Computed values

Calculations on a neutral vacant W site (6-fold site) in CuGaW2O8 (P2) (24-atom cell) with PBEsol yield an average outward relaxation of the first-neighbor shell around the defect of 0.205 Å and a maximum change in position of a host atom of 0.361 Å.
With RPBE, we obtain for a (0 1 0) slab of LiBC5 (Amm2) (11.5 Å film) an ionization potential (IP) of 5.16 eV.
Calculations on IrPtSi2 (Pmc21) with PBEsol yield a softest optical mode frequency at q = 0 (negative if unstable) of 63.58 cm^-1.
Calculations on a (1 1 0) slab of ordered Ge0.5Si0.5O2 (C2221) (10.0 Å film) with PBEsol yield an average nearest-neighbor distance ⟨dNN⟩ of 1.673 Å, a height difference between the highest and lowest nuclei in the film of 6.586 Å and a minimum atomic pair distance r_min of 1.631 Å.